Simulation summary

- InGaZnO4 in P2/m, substitutional P impurity at the O site, Ga and Zn ordered in rows, charge +2, spin 1/2, on the O site with 2 Ga and 2 Zn at a mean 2.03 Å, about C1 symmetry, nucleus: Zn with 3 O at 1.83 to 1.99 Å and 1 P at 2.30 Å, 2.3 Å from the atom with the most spin: PBEsol on HSE06 geometries (remark: this charge is never the stable one; the isotropic part lacks core polarization) isotropic ⁶⁷Zn hyperfine coupling a 26.1 MHz, axial ⁶⁷Zn hyperfine coupling b (A∥ = a + 2b) 12.1 MHz
- wurtzite ZnO in P63mc, vacancy of Zn, charge 0, spin 1, about Cs symmetry, nucleus: Zn with 4 O at 1.93 to 2.01 Å, 2.01 Å from the atom with the most spin, mean of 2 alike: hybrid DFT (HSE06) (remark: the isotropic part lacks core polarization) isotropic ⁶⁷Zn hyperfine coupling a -9.06 MHz, axial ⁶⁷Zn hyperfine coupling b (A∥ = a + 2b) 1.09 MHz